Relaxed structures from a DFT study of the reaction GeCl4(g) → GeCl3* + Cl* (dissociative adsorption) at neighbouring atoms of two dimers in one row (bare Si and bare Si) on otherwise H-covered Si(001)-2×1

They can include metastable forms and reference structures, such as a clean host or a free molecule. Learned potentials proposed many of the starting structures, and made any amorphous part.

A slab (Cl4GeH46Si112), relaxed in r2SCAN+rVV10 with the first 64 atoms held:
163
Lattice="15.3748 0 0 0 15.3748 0 0 0 27.5" pbc="T T F"
H 1.922 0.789 6
H 5.766 0.789 6
H 9.609 0.789 6
H 13.453 0.789 6
H 1.922 3.055 6
H 5.766 3.055 6
H 9.609 3.055 6
H 13.453 3.055 6
H 1.922 4.633 6
H 5.766 4.633 6
H 9.609 4.633 6
H 13.453 4.633 6
H 1.922 6.899 6
H 5.766 6.899 6
H 9.609 6.899 6
H 13.453 6.899 6
H 1.922 8.476 6
H 5.766 8.476 6
H 9.609 8.476 6
H 13.453 8.476 6
H 1.922 10.742 6
H 5.766 10.742 6
H 9.609 10.742 6
H 13.453 10.742 6
H 1.922 12.32 6
H 5.766 12.32 6
H 9.609 12.32 6
H 13.453 12.32 6
H 1.922 14.586 6
H 5.766 14.586 6
H 9.609 14.586 6
H 13.453 14.586 6
Si 1.922 1.922 6.968
Si 5.766 1.922 6.968
Si 9.609 1.922 6.968
Si 13.453 1.922 6.968
Si 1.922 5.766 6.968
Si 5.766 5.766 6.968
Si 9.609 5.766 6.968
Si 13.453 5.766 6.968
Si 1.922 9.609 6.968
Si 5.766 9.609 6.968
Si 9.609 9.609 6.968
Si 13.453 9.609 6.968
Si 1.922 13.453 6.968
Si 5.766 13.453 6.968
Si 9.609 13.453 6.968
Si 13.453 13.453 6.968
Si 0 1.922 8.327
Si 3.844 1.922 8.327
Si 7.687 1.922 8.327
Si 11.531 1.922 8.327
Si 0 5.766 8.327
Si 3.844 5.766 8.327
Si 7.687 5.766 8.327
Si 11.531 5.766 8.327
Si 0 9.609 8.327
Si 3.844 9.609 8.327
Si 7.687 9.609 8.327
Si 11.531 9.609 8.327
Si 0 13.453 8.327
Si 3.844 13.453 8.327
Si 7.687 13.453 8.327
Si 11.531 13.453 8.327
Si 3.877 0 9.683
Si 7.656 0 9.684
Si 11.567 0 9.681
Si 15.343 0 9.683
Si 3.877 3.844 9.684
Si 7.654 3.844 9.684
Si 11.567 3.843 9.68
Si 15.345 3.844 9.684
Si 3.876 7.687 9.684
Si 7.656 7.688 9.687
Si 11.56 7.688 9.687
Si 15.342 7.687 9.684
Si 3.875 11.531 9.683
Si 7.654 11.531 9.685
Si 11.559 11.53 9.686
Si 15.34 11.532 9.682
Si 1.923 0.001 10.958
Si 9.613 -0.001 10.954
Si 1.924 3.846 10.96
Si 9.613 3.839 10.952
Si 1.921 7.687 10.959
Si 9.606 7.689 10.969
Si 1.919 11.534 10.955
Si 9.605 11.528 10.967
Si 5.765 0.001 11.124
Si 13.455 0 11.123
Si 5.764 3.843 11.126
Si 13.455 3.841 11.121
Si 5.764 7.685 11.127
Si 13.453 7.687 11.124
Si 5.763 11.532 11.125
Si 13.452 11.534 11.122
Si 1.923 1.923 12.274
Si 9.614 1.919 12.268
Si 1.925 5.767 12.28
Si 9.613 5.759 12.272
Si 1.916 9.613 12.27
Si 9.61 9.61 12.298
Si 1.921 13.454 12.274
Si 9.612 13.453 12.274
Si 5.767 1.922 12.527
Si 13.455 1.921 12.525
Si 5.758 5.764 12.531
Si 13.455 5.762 12.52
Si 5.751 9.609 12.524
Si 13.454 9.613 12.52
Si 5.761 13.454 12.525
Si 13.453 13.455 12.526
Si 0.11 1.922 13.766
Si 3.735 1.923 13.768
Si 7.802 1.918 13.759
Si 11.425 1.92 13.765
Si 7.791 5.743 13.761
Si 0.106 5.765 13.765
Si 3.733 5.772 13.784
Si 11.429 5.759 13.761
Si 0.104 9.615 13.762
Si 3.724 9.614 13.765
Si 7.765 9.613 13.782
Si 11.437 9.614 13.773
Si 0.108 13.455 13.767
Si 3.732 13.455 13.768
Si 7.79 13.458 13.762
Si 11.425 13.454 13.767
Si 8.438 7.677 14.9
Si 8.417 11.535 14.945
Si 0.717 0.001 14.987
Si 3.125 0.002 14.988
Si 8.406 0.001 14.985
Si 10.814 0 14.986
Si 0.713 3.845 14.987
Si 3.121 3.842 14.99
Si 8.414 3.83 14.988
Si 10.82 3.841 14.985
Si 0.702 7.691 14.979
Si 3.106 7.7 14.989
Si 10.831 7.686 14.975
Si 0.715 11.533 14.986
Si 3.123 11.534 14.988
Si 10.818 11.533 14.987
H 0.181 0.001 16.38
H 3.661 0.001 16.382
H 7.868 0.004 16.378
H 11.349 0.001 16.38
H 0.177 3.844 16.38
H 3.648 3.829 16.388
H 7.886 3.807 16.382
H 11.354 3.843 16.38
H 0.167 7.692 16.373
H 3.611 7.733 16.391
H 11.348 7.68 16.374
H 0.177 11.531 16.379
H 3.66 11.529 16.381
H 11.346 11.54 16.383
Cl 5.805 5.92 17.326
Cl 7.048 9.101 17.983
Cl 9.083 6.305 18.365
Ge 7.111 7.058 18.547
Cl 6.49 6.882 20.562

A slab (Cl4GeH46Si112), relaxed in r2SCAN+rVV10 with the first 64 atoms held:
163
Lattice="15.3748 0 0 0 15.3748 0 0 0 27.5" pbc="T T F"
H 1.922 0.789 6
H 5.766 0.789 6
H 9.609 0.789 6
H 13.453 0.789 6
H 1.922 3.055 6
H 5.766 3.055 6
H 9.609 3.055 6
H 13.453 3.055 6
H 1.922 4.633 6
H 5.766 4.633 6
H 9.609 4.633 6
H 13.453 4.633 6
H 1.922 6.899 6
H 5.766 6.899 6
H 9.609 6.899 6
H 13.453 6.899 6
H 1.922 8.476 6
H 5.766 8.476 6
H 9.609 8.476 6
H 13.453 8.476 6
H 1.922 10.742 6
H 5.766 10.742 6
H 9.609 10.742 6
H 13.453 10.742 6
H 1.922 12.32 6
H 5.766 12.32 6
H 9.609 12.32 6
H 13.453 12.32 6
H 1.922 14.586 6
H 5.766 14.586 6
H 9.609 14.586 6
H 13.453 14.586 6
Si 1.922 1.922 6.968
Si 5.766 1.922 6.968
Si 9.609 1.922 6.968
Si 13.453 1.922 6.968
Si 1.922 5.766 6.968
Si 5.766 5.766 6.968
Si 9.609 5.766 6.968
Si 13.453 5.766 6.968
Si 1.922 9.609 6.968
Si 5.766 9.609 6.968
Si 9.609 9.609 6.968
Si 13.453 9.609 6.968
Si 1.922 13.453 6.968
Si 5.766 13.453 6.968
Si 9.609 13.453 6.968
Si 13.453 13.453 6.968
Si 0 1.922 8.327
Si 3.844 1.922 8.327
Si 7.687 1.922 8.327
Si 11.531 1.922 8.327
Si 0 5.766 8.327
Si 3.844 5.766 8.327
Si 7.687 5.766 8.327
Si 11.531 5.766 8.327
Si 0 9.609 8.327
Si 3.844 9.609 8.327
Si 7.687 9.609 8.327
Si 11.531 9.609 8.327
Si 0 13.453 8.327
Si 3.844 13.453 8.327
Si 7.687 13.453 8.327
Si 11.531 13.453 8.327
Si 3.876 0 9.683
Si 7.656 0 9.684
Si 11.567 0 9.682
Si 15.343 0.001 9.684
Si 3.876 3.843 9.683
Si 7.656 3.844 9.684
Si 11.568 3.843 9.68
Si 15.344 3.843 9.683
Si 3.875 7.687 9.684
Si 7.656 7.688 9.686
Si 11.559 7.689 9.688
Si 15.341 7.687 9.684
Si 3.875 11.531 9.683
Si 7.655 11.531 9.685
Si 11.56 11.53 9.686
Si 15.342 11.532 9.682
Si 1.922 0.001 10.959
Si 9.612 0.001 10.955
Si 1.923 3.844 10.958
Si 9.614 3.84 10.952
Si 1.921 7.687 10.958
Si 9.605 7.69 10.97
Si 1.921 11.532 10.957
Si 9.605 11.529 10.966
Si 5.765 0.001 11.124
Si 13.454 0.001 11.125
Si 5.764 3.842 11.123
Si 13.455 3.842 11.123
Si 5.764 7.686 11.125
Si 13.452 7.686 11.125
Si 5.764 11.532 11.125
Si 13.453 11.534 11.123
Si 1.923 1.923 12.275
Si 9.612 1.922 12.27
Si 1.922 5.765 12.275
Si 9.614 5.76 12.272
Si 1.918 9.61 12.273
Si 9.609 9.612 12.298
Si 1.922 13.453 12.274
Si 9.614 13.453 12.274
Si 5.765 1.921 12.526
Si 13.453 1.923 12.528
Si 5.759 5.764 12.523
Si 13.454 5.76 12.524
Si 5.752 9.609 12.525
Si 13.457 9.613 12.521
Si 5.761 13.453 12.525
Si 13.455 13.455 12.526
Si 0.11 1.923 13.768
Si 3.735 1.923 13.769
Si 7.799 1.921 13.76
Si 11.421 1.924 13.768
Si 7.789 5.746 13.753
Si 0.107 5.763 13.765
Si 3.733 5.767 13.772
Si 11.427 5.76 13.767
Si 0.107 9.612 13.765
Si 3.727 9.611 13.769
Si 7.765 9.61 13.786
Si 11.438 9.614 13.769
Si 0.109 13.454 13.767
Si 3.733 13.453 13.769
Si 7.791 13.46 13.761
Si 11.426 13.456 13.767
Si 8.435 7.674 14.904
Si 8.423 11.536 14.939
Si 0.718 0.001 14.987
Si 3.126 0.001 14.988
Si 8.405 0.003 14.984
Si 10.813 0.002 14.986
Si 0.718 3.844 14.988
Si 3.127 3.844 14.99
Si 8.399 3.836 14.989
Si 10.808 3.844 14.992
Si 0.708 7.687 14.982
Si 3.114 7.689 14.986
Si 10.829 7.69 14.973
Si 0.715 11.532 14.987
Si 3.124 11.532 14.99
Si 10.823 11.533 14.986
H 0.182 0 16.381
H 3.661 0.001 16.382
H 7.867 0.005 16.377
H 11.347 0.002 16.381
H 0.181 3.844 16.382
H 3.663 3.846 16.384
H 7.849 3.828 16.376
H 11.345 3.841 16.386
H 0.174 7.687 16.376
H 3.631 7.698 16.386
H 11.349 7.697 16.371
H 0.178 11.531 16.38
H 3.66 11.53 16.383
H 11.349 11.539 16.383
Cl 6.099 6.779 17.791
Cl 8.42 9.347 18.108
Cl 9.442 6.018 18.259
Ge 7.896 7.387 18.734
Cl 7.61 7.399 20.83
